Calculated properties

| formula | space group | case | method | result |
|---|---|---|---|---|
| MnHfSb2 | P-3m1 | - | DFT (PBEsol) | mean density of states in a window of roughly ±0.2 eV centred on EF 0.679 states/eV per atom; average electron speed at the Fermi level 3.708 10⁵ m/s; degree of spin polarisation around EF -4.14 %; G_VRH 46.92 GPa; Hill-averaged Young's modulus 116.3 GPa; second-order elastic constant C11 106.0 GPa |
| Cr2GaC MAX phase | P63/mmc | +1% uniaxial strain along [0001] | LAK | mean density of states in a window of roughly ±0.2 eV centred on EF 0.609 states/eV per atom |